| formula | space group | case | theory | theoretical smallest direct gap [eV] |
|---|---|---|---|---|
| FrLuSe2 | #166 | -0.8% equibiaxial strain in (10-10) | DFT-PBEsol | 1.885 |